First-principles data

Crystal, Space group, Case, Functional, Remark, Result
"one Pt atom on free-standing pristine monolayer 1H-MoS₂, at 6% biaxial tension", -, where the atom settles on the sheet, r²SCAN+rVV10, this method missed its lab check, distance from the sheet's mid-plane 2.61 Å
(101)-oriented alpha-cristobalite SiO₂ with a silanol number of 4.9 OH/nm2 (all single silanols), -, "reaction Sn-O-H* + SiH(NMe2)3 → Sn-O-SiH(NMe2)2* + HNMe2 (next cycle's ligand exchange; following O-H* + SnCl4 → O-SnCl3* + HCl and then O-SnCl3* + H2O → O-SnCl2(OH)* + HCl and then O-SnCl2(OH)* + H2O → O-SnCl(OH)2* + HCl and then O-SnCl(OH)2* + H2O → O-Sn(OH)3* + HCl; the grafted Sn is bonded to one O and one OH of the surface), 1.63 nm² supercell", r²SCAN+rVV10, this method missed its lab check on barriers; a lower path may exist; the barrier may be largely the molecule's release from another site; the starting surface has a lower form, "activation barrier (from the adsorbed state) 0.56 eV; transition-state energy (relative to the separated reactants) -0.64 eV; reverse barrier (from the adsorbed products) 1.46 eV; overall barrier (largest rise from any state to a later one, desorption included) 0.74 eV"
a free-standing (101) film of 6 cation layers cut from tetragonal (P42/nmc) ZrO2, -, "indexed on a 3.6 × 3.6 × 5.2 Å cell, bare, doped with 1 Al for Zr and 1 F for O per 45 Å² cell, dopants in the middle layers", r²SCAN+rVV10, not checked against measurements, shortest distance from Al to F 1.89 Å; mean change in the bond vectors far from the dopants 0.10 Å
slab of Ge(110) whose top-layer atoms are each capped with one H, -, "etch step (*Ge)(*GeH)2Ge(OH) + H2O(g) + NH3(g) → (*GeH)2Ge(OH)2 + *GeH + NH3(g) (H2O breaking the Ge-Ge back bond, with NH3 as the proton's relay), 1.36 nm² surface cell", HSE06-D3(BJ)//r²SCAN+rVV10 with a ωB97M-V cluster correction, r2SCAN+rVV10 missed its lab check on barriers; a higher saddle may lie on the way; the saddle covers only a later part of the step; the saddle covers only part of the step, reverse barrier (from the adsorbed products) 1.06 eV
amorphous ternary oxide containing indium and gallium in a mole ratio of 2 to 1, -, "H atom (neighbours Ga at 1.60 Å (which has 3 O), Ga at 2.05 Å (4 O); nearest O at 2.52 and 2.68 Å) at an O vacancy holding one H (charge 0; as H on metal; the missing O was bonded to 2 In and 2 Ga; nearest metals Ga at 1.9 Å, Ga at 2.1 Å, In at 2.2 Å, In at 2.6 Å and Ga at 3.4 Å)", HSE06 on r²SCAN geometries, not checked against measurements; a learned potential made the glass; the structure isn't a minimum in HSE06; it may ionize in a larger cell; this form is never the stable one in HSE06, isotropic ¹H hyperfine coupling 28.6 MHz; principal ¹H hyperfine value (smallest in size) 21.1 MHz; principal ¹H hyperfine value (middle in size) 22.0 MHz; principal ¹H hyperfine value (largest in size) 42.6 MHz
diamond cubic silicon, "Fd-3m, No. 227", "Au–Sb complex (Au_Si–Sb_Si), charge -1, spin 1/2, about Cs symmetry, nucleus: Si with 3 Si at 2.32 to 2.33 Å and 1 Au at 2.35 Å, 2.35 Å from the atom with the most spin", DD-PBE0 on HSE06 geometries, "rough, as it's sensitive to the k-mesh; the isotropic part lacks core polarization", isotropic ²⁹Si hyperfine coupling a 16.2 MHz; axial ²⁹Si hyperfine coupling b (A∥ = a + 2b) 0.42 MHz
Si vacancy near the interface of nitrided SiO₂ on the polar faces of 4H-SiC, -, "3.2 Å into the 4H-SiC from interface 1, the Si face, (0001), of 4H-SiC against nitrided SiO2, at a site bonded to 4 C", HSE06 hybrid DFT, one site in one model; the defect moves or rebonds away from this site; its rebonding leaves an atom further out short of a bond; this method missed its lab check, vertical level above valence band of 4H-SiC (charge +2 to +1) 1.41 eV; relaxation energy after the vertical transition (charge +2 to +1) 0.40 eV; vertical level above valence band of 4H-SiC (charge +1 to +2) 0.58 eV; relaxation energy after the vertical transition (charge +1 to +2) 0.43 eV; mass-weighted displacement ΔQ between the charge states (+2/+1) 0.9 amu^½ Å
β-Si3N4(0001) with 6.0 NH2 and 6.0 NH per nm², -, "reaction N-Zr(NH2)(NMe2)2* + NH3 → N-Zr(NH2)2(NMe2)* + HNMe2 (co-reactant's ligand exchange; following N-H* + Zr(NMe2)4 → N-Zr(NMe2)3* + HNMe2 and then N-Zr(NMe2)3* + NH3 → N-Zr(NH2)(NMe2)2* + HNMe2; the grafted Zr is bonded to one NH and one NH2 of the surface), 1.50 nm² cell", HSE06-D3(BJ)//r²SCAN+rVV10 with a ωB97M-V cluster correction, not checked against measurements, "reaction energy (from the separated reactants to the separated products) 0.37 eV; reaction energy (from the separated reactants to the adsorbed products, before desorption) -0.49 eV; desorption energy of the gaseous product 0.86 eV"
NiSi(010) slab with one Ir atom substituted at the Ni site 5.0 Å below its Ni/Si-terminated surface, -, indices refer to a cell with b < a < c, r²SCAN+rVV10 on rescaled rev-vdW-DF2 geometries, the same calculation in rev-vdW-DF2 missed its lab check on pure metals, "substitution energy (Ir taken from solid Ir, Ni returned to ferromagnetic solid Ni) -0.43 eV"
cubic SrTiO3 (Pm-3m) with Ta on 6.25% of the Ti sites (1.0×10²¹ cm⁻³), -, "periodic array of neutral dopants, at the undoped r2SCAN lattice, no spin-orbit coupling", LAK on r²SCAN geometries, not checked against measurements; forms that distort the whole host were lower, shift on doping of the lowest level into which the valence band edge splits -0.181 eV; spectral weight of the lowest level into which the valence band edge splits 12 %; shift on doping of the second-lowest level into which the valence band edge splits -0.061 eV; spectral weight of the second-lowest level into which the valence band edge splits 88 %
elementary step Ni(CH₂CHCH₂)₂* → Ni(CH₂CHCH₂)(CH₂CCH₂)* + H* on the Si termination of NiSi₂(111) at 7.8 nm⁻² Cl precoverage, -, surface cell area 1.15 nm², r²SCAN+rVV10//rev-vdW-DF2, "the same calculation in rev-vdW-DF2 missed its lab check on clean surfaces' barriers; the surface itself rearranges; the layer rearranges into a higher form than its reference, and a lower one may exist", energy of the transition state relative to the gas-phase reactant 1.91 eV
monoclinic hafnium oxide, "P2₁/c, No. 14", "Al–Si complex (Al_Hf–Si_Hf), q = 0, S = 1/2, approximately C1 symmetry", DD-PBE0 on HSE06 geometries, "a lower, rearranged state exists", net spin on all the Al atoms 0.00 electrons; net spin on all the Hf atoms -0.02 electrons; net spin on all the O atoms 1.02 electrons; net spin on all the Si atoms -0.01 electrons
HI adsorbed on the Mo(110) surface precovered with 3.6 × 10^14 PF₃/cm², -, surface cell area 1.12 nm², rev-vdW-DF2, -, net Bader charge on the adsorbate 0.06 e; work function change on adsorption -0.33 eV; highest harmonic wavenumber of the adsorbate 1809 cm-1
bare AlN(10-10), -, "C atom (in C10H24N3W; bonded to 3 H and C; one of 6 alike) of reacted W(NtBu)2(NMe2)2 (split into C10H24N3W (on Al and N) and C2H6N (on Al)), coverage 0.59 per nm²", r²SCAN on r²SCAN+rVV10 geometries, other products may be lower, "Bader charge of C (ground state) 0.02 e; Bader charge of C (with the core hole, counting its charge) -1.08 e; adsorbate's gain of Bader electrons with the core hole (which overstates the charge transfer) 0.20; range of the initial-state C 1s shifts over the like atoms (highest less lowest) 0.58 eV"
"bare CoSi2(111), ending in a Si-Co-Si trilayer", -, "ordered monolayer of the thiol C8H18S (R-SH → RS* + ½ H2, R = octyl), 2-molecule cell, 4.1 molecules/nm²", r²SCAN+rVV10 on rev-vdW-DF2 geometries, not checked against measurements, "reaction energy per molecule (from the uncoated surface and the gas, negative if favourable) -2.04 eV; work function of the uncoated surface 5.34 eV"
interstitially incorporated Al in amorphous Hf₂Si₂O₅N₂, -, "energetically preferred site of each cell, arithmetic mean over cells", r²SCAN+rVV10 on r²SCAN geometries, "not checked against measurements; a learned potential made the glass; charge or spin leaves the guest in some cells; a charge between them is left out, as it didn't stay on the guest", transition level above valence band (+3/+1) 2.11 eV
distorted cubic TaN(100) without adsorbates, -, "F atom (bonded to W, and to Ta of the surface; F-W 2.02 Å, F-surface Ta 2.33 Å) of intact adsorbed WF6, 0.65 nm⁻² coverage", PBEsol ΔSCF on r²SCAN+rVV10 geometries, "its lab check passed, but had no case like this; the thin slab distorts; the surface is metastable, as it has a lower form; a lower magnetic state wasn't used; the slab is probably too thin, so it may be 0.4 eV off; a bond of the surface opens", "core-level F 1s binding energy (from the Fermi level, calibrated to one measured line) 684.39 eV"
a-In–Ga–Zn–O with cation ratio In:Ga:Zn = 1:2:1, -, "H atom (no metal; nearest O at 2.42 and 2.93 Å; H at 0.748 Å) at an O vacancy with two H 2.4 and 2.7 Å away (charge +1; as H2; the missing O was bonded to 1 In, 1 Ga and 1 Zn; the metals nearest to the vacant site are Ga at 2.0 Å, Zn at 2.0 Å, In at 2.9 Å, Ga at 3.1 Å and Ga at 3.2 Å)", HSE06 on r²SCAN geometries, a learned potential made the glass; this form is never the stable one in HSE06, net s spin on the atom (in its PAW sphere) 0.001 electrons
alpha-alumina, -, "La–O complex (La_Al–Oᵢ), charge +1, spin 1/2, about C1 symmetry, nucleus: La with 11 O at 2.12 to 3.04 Å, part of the defect, 2.56 Å from the atom with the most spin", DD-PBE0 on HSE06 geometries, the isotropic part lacks core polarization, isotropic ¹³⁹La hyperfine coupling a -23.2 MHz; axial ¹³⁹La hyperfine coupling b (A∥ = a + 2b) -1.22 MHz
titanium carbide, "Fm-3m, No. 225", Ir interstitial defect (Irᵢ), optB86b-vdW on r²SCAN geometries, not checked against measurements; it pushes an atom of C off its site, solution energy (against bulk Ir) 7.74 eV
tetragonal (P42/nmc) Hf0.5Zr0.5O2 with Ca on 6.25% of the cation sites and Ta on 12.5% of the cation sites, -, "stress-free, one quasi-random Hf13Zr13Ta4Ca2O64 cell", DFT (PBEsol), "not checked against measurements; the tetragonal cell is distorted, and is tetragonal only on average", mean optical permittivity 5.27
HfZrO4, Pc, "N on O's site next to Y on Hf's site, polar orthorhombic phase, Hf and Zr in alternate (001) planes, charge +3, spin 1/2, on the O site with 2 Hf and 1 Zr at a mean 2.11 Å, about C1 symmetry, nucleus: Y with 7 O at 2.09 to 2.77 Å and 1 N at 2.34 Å, part of the defect, 2.34 Å from the atom with the most spin", PBEsol on HSE06 geometries, the isotropic part lacks core polarization, isotropic ⁸⁹Y hyperfine coupling a -2.76 MHz; axial ⁸⁹Y hyperfine coupling b (A∥ = a + 2b) -3.27 MHz
amorphous In-Ga oxide (In:Ga = 1:5), -, "O atom (bonded to 2 Ga; to 3 Ga without the defect; 1.44 Å from the defect) at interstitial H (charge +1; as a hydroxyl; nearest metals Ga at 2.3 Å, Ga at 2.6 Å, Ga at 2.8 Å, Ga at 2.8 Å and Ga at 2.8 Å)", r2SCAN meta-GGA, "such values missed their lab check; a learned potential made the glass; the sign means little, as η is near 1", quadrupole coupling C_Q of ¹⁷O 5.36 MHz; field-gradient asymmetry η 0.98
cubic yttrium oxide, -, "Ca–F complex (Ca_Y–F_O), charge -1, spin 1/2, on the Y site with 6 O at a mean 2.28 Å, about C1 symmetry, nucleus: F with 1 Ca at 2.30 Å and 3 Y at 2.34 to 2.42 Å, part of the defect, 2.34 Å from the atom with the most spin", DD-PBE0 on HSE06 geometries, -, isotropic ¹⁹F hyperfine coupling a 209 MHz; axial ¹⁹F hyperfine coupling b (A∥ = a + 2b) 30.9 MHz; net spin on the atom (in its Voronoi cell) 0.093 electrons
GaAl3P4, P-43m, "As on Al's site, an ordered alloy", DD-RSH-CAM, -, highest stable charge 2 e; lowest stable charge 0.00 e
"Mg,Nb-codoped polar orthorhombic ZrO₂ (Pca2₁) with 3.12% Mg and 6.25% Nb on the cation sites", -, "stress-free, one Zr₂₉Nb₂MgO₆₄ SQS, most favourable unconstrained ferroelectric reversal path identified in a cell of 32 f.u.", HSE06 on r²SCAN+rVV10 geometries, -, calculated band gap (at the transition state) 4.80 eV
aqueous [Mg(C2O4)(OH)(H2O)3]⁻, -, "octahedral, singlet, ligand bound by 2 carboxyl O; ligand, in any protonation state: oxalate", ωB97M-V/SMD//B3LYP-D4 with no outer waters, -, Wiberg bond order from Mg to the ligand's carboxyl O 0.10; Wiberg bond order from Mg to hydroxide 0.13; lowest Wiberg bond order from Mg to water 0.06; highest Wiberg bond order from Mg to water 0.09
amorphous ternary oxide containing gallium and zinc in a mole ratio of 1 to 1, -, "Ga atom (bonded to 5 O; 3.92 Å from the defect) at interstitial H (charge +1; as a hydroxyl; nearest metals Zn at 2.3 Å, Zn at 2.4 Å, Zn at 2.4 Å, Zn at 2.6 Å and Ga at 3.6 Å)", HSE06 on r²SCAN geometries, such values missed their lab check; a learned potential made the glass, quadrupole coupling C_Q of ⁷¹Ga -17.8 MHz
gas-phase ion-pair formation e⁻ + MnCp(CO)2(N2) → MnCp(CO)2⁻ + N2⁺ + e⁻, -, -, B2GP-PLYP-D3(BJ)//ωB97X-D3(BJ), not checked against measurements; the double hybrid and the other functionals disagree; spin-contaminated, thermochemical threshold energy at 0 K 16.47 eV
a-In–Ga–Zn–O with cation ratio In:Ga:Zn = 2:1:2, -, "Zn atom (with a share of the trapped electrons; neighbours O at 1.91, 2.03, 2.18 and 2.34 Å; nearest metal Zn at 2.44 Å; 2.59 Å from the defect) at interstitial H (charge -1; as a hydroxyl; nearest metals Zn at 2.6 Å, In at 2.6 Å, In at 2.9 Å, In at 2.9 Å and In at 3.0 Å)", HSE06 ΔSCF on r²SCAN geometries, "not checked against measurements; a learned potential made the glass; it may ionize in a larger cell; metals trap two of the electrons, and in HSE06 such forms are almost never as stable as charge +1; without the cell's charged background, about 0.2 eV higher per unit of positive charge", core-level Zn 2p binding-energy shift (relative to its element's mean in the defect-free film) -0.84 eV
single Mn atom adsorbed on TiN(111) with a monolayer of NH in the positions the next N layer would occupy, -, -, r²SCAN+rVV10, this method missed its lab check on metal adatoms; functionals disagree on its spin; an idealized termination, adsorption energy from the free atom (negative if bound) -2.284 eV
reaction Cu(cyclo[CCHCHCHCH])(P(CH3)3)* → Cu(P(CH3)3)* + cyclo[CCHCHCHCH]* on Cu(111), -, -, harmonic transition-state theory on r²SCAN+rVV10//rev-vdW-DF2, "the same calculation in rev-vdW-DF2 missed its lab check on barriers; an adsorbate's ring lies on the surface, and has nearly left its metal", log10 of the forward rate constant in s⁻¹ (200 °C) 3.9; log10 of the forward rate constant in s⁻¹ (300 °C) 5.6; log10 of the forward rate constant in s⁻¹ (400 °C) 6.8